Computed values

Calculations on the F_{N}–Fe_{Ga} pair in α-GaN (charge +1, spin 2, about Cs symmetry, nucleus: F with 3 Ga at 2.09 to 2.14 Å, part of the defect, 2.68 Å from the atom with the most spin) with DD-PBE0 on HSE06 geometries yield an isotropic ¹⁹F hyperfine coupling constant of -29.7 MHz, an anisotropic hf coupling A_aniso of ¹⁹F (A∥ = A_iso + 2A_aniso) of 2.14 MHz and a net unpaired spin inside the atomic Voronoi polyhedron of -0.003 electrons.